{"formula": "non-crystalline SiCN hydrogenated to 21 at.% H (cell formula Si46N32C26H28)", "case": "reaction Si-C + H2 → Si-H + H-C of one molecule with one Si-C bond, single typical site: bond length 1.9 Å, Si under attack with 3 N and 1 C neighbors, departing C with 1 H and 3 Si neighbors and angles to the bond of 87°, 123° and 136°", "xc": "r2SCAN on r2SCAN+rVV10 geometries", "remark": "barely checked against measurements; the glass is a bond-switching model; other bonds change too; this glass's gap and easiest reactions may be those of defects; probably about 0.2 eV too low, to judge by coupled cluster on molecules", "ΔE‡ (relative to the separated gas molecule and glass) [eV]": 3.06, "transition-state energy above the molecule's lowest state beside the bond [eV]": 2.81}
{"formula": "zinc blende Ge0.5Si0.5", "case": "substitutional calcium impurity at the germanium site", "xc": "r2SCAN with HSE06 band edges", "remark": "not converged with the cell's size; unreliable, as a larger cell changes the relaxation energy greatly", "reorganization energy for hole capture by the q = -2 defect [eV]": 0.26}
{"formula": "amorphous indium gallium zinc oxide with an atomic ratio of In:Ga:Zn = 1:2:1", "case": "Ga atom (bonded to 5 O at 1.86 to 2.08 Å), defect-free, melt-quenched sample 5", "xc": "r2SCAN with semicore states", "remark": "such values missed their lab check; a learned potential made the glass", "⁷¹Ga quadrupolar coupling constant C_Q [MHz]": -17.0}
{"formula": "(100)-oriented LiF surface", "case": "ligand transfer F* + Al(NMe2)3 → NMe2* + AlF(NMe2)2, which hands NMe2 to a top Li atom (originally bonded to 5 F), 1.18 nm² surface cell", "xc": "ωB97M-V//r2SCAN+rVV10", "remark": "not checked against measurements", "adsorption energy before reaction (negative if bound) [eV]": -1.42, "energy of reaction from isolated reactants to desorbed products, with the surface in its most stable structure found [eV]": 1.81}